Simulation summary

Compound, Symmetry, Case, Theory, Remark, Result, experiment
Ag, Fm-3m, "+3% biaxial strain in the (111) plane, other dimensions held", DFT-PBEsol, -, bulk resistivity at room temperature 2.1 micro-ohm cm, unstrained Ag (Fm-3m): resistivity = 1.6 μΩ cm (300 K)
tetragonal ZrSnS4, "I-4, no. 82", -, DFT-PBEsol, -, K0 10 GPa, -
MgAuAs, P63mc, -, DFT-r2SCAN, -, formation energy from the elements -0.39 eV atom⁻¹, -
4H-SiC, P63mc, +1.5% biaxial strain in the (10-10) plane, GFN1-xTB (tight binding), -, calculated Eg 2.28 eV, "unstrained SiC (4H, P63mc): band gap = 3.2 eV (indirect)"
orthorhombic CdSnPAs, "I2_12_12_1, no. 24", biaxially strained by +2% in the (100) plane, DFT-PBEsol, without LO-TO splitting, ω_max(Γ) 309 1/cm, -
monoclinic Bi3SbO2Te4, "Cm, no. 8", -, DFT-PBEsol, -, transverse sound velocity vt of the polycrystalline aggregate 1.365 km/s; Debye characteristic temperature from elastic data 150.0 K, -
monoclinic CsRb2NbSe3Te, "Cm, no. 8", -, DFT-HSE06, -, atomic volume 40.8 A^3/atom, -
AlIn3Te4, I422, -, DFT (LDA), -, calculated Eg 0.00 eV, -
Zr2Mo2CN, P2/m, -, DFT-PBEsol, -, unit cell dimension a 4.928 angstrom; unit-cell parameter b 3.151 angstrom; c 5.399 angstrom; calculated density 7.945 g/cm³; average nearest-neighbor distance 2.140 angstrom; lattice angle β of the conventional cell 93.22 degrees, -
scheelite-type zirconium germanate, -, biaxially strained by +1.6% in the (100) plane, DD-RSH-CAM, -, calculated Eg 7.06 eV, -
tetragonal Ru3ZnSiGe, "I4/mmm, no. 139", -, BEEF-vdW, -, electronic density of states near the Fermi level (within about 0.4 eV) 0.647 states/eV per atom, -
triclinic In4AlBi4Sb, "P1, no. 1", -, r2SCAN+D3(BJ)-ATM, doubtful: it includes the strain energy of another functional's geometry, formation energy from the elements -0.07 eV atom⁻¹, -
Y6SnGeC2, Fm-3m, -, HISS, -, electronic density of states near the Fermi level (within about 0.4 eV) 0.370 states/eV per atom; Hill-averaged shear modulus GH 73.10 GPa; Hill-averaged Young's modulus 172.8 GPa; ω_max(Γ) of the simulation cell 516.6 1/cm; alloy formation enthalpy from the Pm-3m parent compounds Y3SnC and Y3GeC 3.849 meV/atom; isotropic Poisson ratio (VRH) 0.182, -
cubic ReMo2Mn, "F-43m, no. 216", -, DFT-r2SCAN, not the ground state; doubtful; without LO-TO splitting, ω_max(Γ) 218 1/cm, -
SnPt2Se6, C2/m, -, r2SCAN+rVV10, -, formation energy from the elements -0.46 eV atom⁻¹, -
tetragonal YTiIr2Al, "I-4m2, no. 119", -, DFT-r2SCAN, -, atomic volume 18.4 A^3/atom, -
tetragonal MoPt8, "I4/mmm, no. 139", -, DFT-PBEsol, -, calculated Eg 0.00 eV, -
trigonal RaInO6I, "P312, no. 149", -, DFT-PBEsol, -, static dielectric constant 10.1, -
tetragonal In2AlPSb2, "I-4m2, no. 119", -, DFT-r2SCAN, -, atomic volume 30.0 A^3/atom, -
rhombohedral Mg4STe3, "R3m, no. 160", -, DFT-r2SCAN, -, formation energy from the elements -1.16 eV atom⁻¹, -
trigonal SrFe2Sb2, "P-3m1, no. 164", -, DFT-PBEsol, -, calculated density 6.372 g/cm³; average nearest-neighbor distance 2.659 angstrom; unit cell dimension a 4.024 angstrom; c 8.228 angstrom; ⟨d⟩ from the Fe site to its 7 NNs 2.623 angstrom, -
rhombohedral CdTi2C, "R3m, no. 160", -, DFT-r2SCAN, -, atomic volume 15.0 A^3/atom, -
Sr6Al4As5P3, P1, -, HISS, doubtful: it includes the strain energy of another functional's geometry, alloy formation enthalpy from the C2/c parent compounds Sr3Al2P4 and Sr3Al2As4 -1.174 meV/atom, -
CsSbI6, R-3m, -, DFT-r2SCAN, -, atomic volume 45.4 A^3/atom, -
1T-PtS2, P-3m1, -3% biaxial strain in the (10-10) plane, SevenNet-l3i5+D3(BJ) (machine-learned potential), -, min. optical phonon freq. at Γ (imag. as negative) 229.9 1/cm, -
hexagonal WV3S8, "P-6m2, no. 187", -, r2SCAN+D3(BJ), -, calculated density 4.671 g/cm³; average nearest-neighbor distance 2.364 angstrom; unit cell dimension a 3.168 angstrom; c 24.27 angstrom; ⟨d⟩ from the V site to its 6 NNs 2.351 angstrom, -
cubic Ba2ZrTiO6, "Fm-3m, no. 225", -, rigid-ion Morse (force field), -, atomic volume 13.7 A^3/atom, -
trigonal BiGaSO6, "P312, no. 149", -, r2SCAN+D3(BJ), -, calculated Eg 2.90 eV, -
monoclinic V10CoNi, "C2/m, no. 12", -, DFT-r2SCAN, -, calculated density 6.869 g/cm³; average nearest-neighbor distance 2.503 angstrom; unit cell dimension a 5.948 angstrom; unit-cell parameter b 8.310 angstrom; c 6.313 angstrom; lattice angle β of the conventional cell 103.7 degrees, -
hexagonal CaRh3GaGe, "P-6m2, no. 187", -, DFT-PBEsol, -, formation energy from the elements -0.69 eV atom⁻¹, -
HfIrSi2, Pmn21, -, HSE12s, -, electronic density of states near the Fermi level (within about 0.2 eV) 0.294 states/eV per atom, -
tetragonal Nb3Au2, "I4/mmm, no. 139", biaxially strained by -2.4% in the (001) plane, DFT-HSE06, -, electronic density of states near the Fermi level (within about 0.2 eV) 0.530 states/eV per atom; ΔE vs. the undeformed cell 18.77 meV/atom; average in-plane stress (tensile positive) -7.122 GPa, -